First-principles data

TM run on GaAl4AsSb4 (space group R3m) finished: calculated bandgap energy = 0.00 eV
DFT (r2SCAN) run on Nb4AlC2P (space group P-6m2) finished: ρph(300 K) in the ab plane = 19.79 micro-ohm cm, phonon contribution to the c-axis resistivity at 300 K = 73.83 micro-ohm cm, electron-phonon interaction constant lambda = 0.461, electron mean free path at 300 K = 6.244 nm
PET-OMat-S (machine-learned potential) run on MgZn4SeTe4 (space group R3m) finished: cell volume per atom = 29.3 Å^3/atom
DFT-PBEsol run on rock-salt GaP (space group Fm-3m) finished: N(E) within ~0.2 eV of EF = 0.531 states/eV per atom, mean Fermi speed = 8.355 10⁵ m/s, E − EZB = 347.3 meV/atom
DFT (r2SCAN) run on AuPd2Sn (space group I-4m2), with the lattice vectors of AuAg2Sn finished: mean NN distance = 2.951 Å, average nearest-neighbor distance at the 12-coordinate Pd site = 2.997 Å
hybrid DFT (HSE06) run on WRuAl2 (space group I4/mmm), with the lattice vectors of WRuNi2 finished: N(E) within ~0.2 eV of EF = 0.429 states/eV per atom, mean Fermi speed = 8.228 10⁵ m/s
r²SCAN+rVV10 run on titanium ditelluride (space group I4/mmm) finished: E_f = -0.34 eV per atom; vs observed: TiTe2 (P-3m1): formation enthalpy -50.9 kcal/mol, or -0.736 eV/atom
DFT (r2SCAN) run on TiVWSi6 (space group Fmm2) finished: electron-phonon interaction constant lambda = 0.315, electron mean free path at 300 K = 8.814 nm
SG4 run on NaTlSe2S (space group Cm) finished: E_f = -0.35 eV per atom
MACE-MPA-0 (machine-learned potential) run on HfSc3Ti4P4 (space group I4mm) finished: cell volume per atom = 16.3 Å^3/atom
hybrid DFT (HSE06) run on WTaMo4 (space group Cmmm) finished: calculated bandgap energy = 0.00 eV
PET-OMat-S (machine-learned potential) run on Hf2Sn (space group Cmmm), under biaxial strain of +2% in the (100) plane finished: lowest zone-center optical phonon frequency (negative if imaginary) = 82.61 cm-1
DFT-PBEsol run on CoAl3 (space group P6_3/mmc) finished: second-order elastic constant C33 = 300.1 GPa, second-order elastic constant C44 = 66.32 GPa, Poisson's ratio (Hill) = 0.282, polycrystalline longitudinal sound velocity = 7.359 km/s, shear sound speed (polycrystalline) = 4.054 km/s, Debye temperature (elastic) = 561.5 K
PET-OMat-S (machine-learned potential) run on VCo3S4 (space group P-43m) finished: Voigt–Reuss–Hill shear modulus = 14.87 GPa, E_Hill = 40.30 GPa, second-order elastic constant C11 = 90.92 GPa, second-order elastic constant C12 = 24.05 GPa, second-order elastic constant C44 = 8.04 GPa, Poisson's ratio (Hill) = 0.355
SevenNet-l3i5 (machine-learned potential) run on NaInGeO4 (space group I-4) (remark: without LO-TO splitting) finished: top zone-centre optical mode = 743 cm-1
rev-vdW-DF2 run on Hf2ZrN2 (space group R-3m) finished: N(E) within ~0.2 eV of EF = 0.381 states/eV per atom